B2 FeCo (Pm-3m), (110) surface by r²SCAN (remark: on (110), next to Co and Fe) → dissociative adsorption barrier of gas-phase H2O (r2SCAN) 0.13 eV, r2SCAN activation energy for dissociation of adsorbed H2O 0.58 eV, transition-state energy ETS for dissociative adsorption of H2O (r²SCAN) 0.129 eV, r2SCAN dissociative adsorption energy of H2O (adjacent fragments) -1.03 eV
Pb7ZnSn8Te16 (Cm), start: r²SCAN by GW (G₀W₀@r2SCAN) → calculated E_gap 0.31 eV